Simulation summary

At the DFT-PBE level, Al2O6SrZr (No. 155) (at 3 GPa) shows a volume of 10 Å^3/atom.

At the DFT-PBE level, CrN2Ti (No. 156) (+0.75% uniaxial strain along [0001]) shows a volume of 12 Å^3/atom.